First-principles data

At the r2SCAN meta-GGA level, an O atom (bonded to 1 In and 2 Ga; 2.43 Å from the defect) at an O vacancy holding one H (charge -1; as H on metal; the missing O was bonded to 2 In, 1 Ga and 1 Zn; nearest metals Zn at 1.8 Å, Ga at 1.9 Å, In at 2.0 Å, In at 2.6 Å and In at 3.8 Å) in amorphous InGaZnO4 of low density (5.24 g/cm³) (remark: not checked against measurements; a learned potential made the glass; it may ionize in a larger cell; metals trap two of the electrons, and in HSE06 such forms are almost never as stable as charge +1; without the cell's charged background, about 0.2 eV higher per unit of positive charge; with the core hole its sign may differ) shows an initial-state ΔBE(O 1s) vs. the O mean in the defect-free film of 0.41 eV and an initial-state oxygen 1s core-electron binding energy minus that of the same atom without the defect of 0.17 eV.